Simulation summary

When K4Na2AsP (space group P-6m2) is calculated with BEEF-vdW, the formation enthalpy is -0.3 eV/atom.